Q: What does OFR2 give for Sn₆CuLa₂ [Amm2] (+3% (001) biaxial strain)?
A: The density of states within about 0.2 eV of the Fermi level is 0.328 states/eV per atom.

Q: What does PBEsol give for Ge₂Te₅ [C2/m] (shear strain of +5.4% between the [100] and [010] directions)?
A: The energy relative to the unstrained cell is 5.353 meV/atom and the shear stress is 1.059 GPa.

Task: estimate the HSE06+D3(BJ) result for PtN₂O₂ [R3̄m] (uniaxial strain ε = +2.4% along [11̄00]).
Answer: computed smallest direct gap 3.712 eV and median energy of the optical transitions 6.984 eV

Q: What does r2SCAN+rVV10 give for FePt5 [Cmmm] (remark: doubtful: it includes the strain energy of another functional's geometry)?
A: The formation energy is -0.21 eV/atom.

Q: What does PET-MAD-S 1.6 (machine-learned potential) give for CsNaPo [P4/nmm]?
A: The shear modulus (Hill average) is 6.77 GPa, the Young's modulus (Hill average) is 17.32 GPa, the elastic constant C11 is 25.90 GPa, the elastic constant C12 is 4.12 GPa, the elastic constant C13 is 10.55 GPa and the elastic constant C33 is 15.96 GPa.

Task: estimate the SOGGA result for Al₄PdNiMn₂ [Pmmm] (+4.5% (001) biaxial strain).
Answer: density of states within about 0.4 eV of the Fermi level 0.516 states/eV per atom, spin polarisation near the Fermi level -19.47 % and largest spin moment on one atom 2.365 μB

Task: estimate the HSE12s result for cubic SnO₂ [Pa3̄].
Answer: computed smallest direct gap 3.171 eV
Experimentally, SnO2 (P42/mnm) has a band gap of 3.5 eV (approximate).

Q: What does r2SCAN-L give for Al₂ZnSe₄ [R3̄m] (+1% (0001) biaxial strain)?
A: The electron effective mass is 0.19 m_e.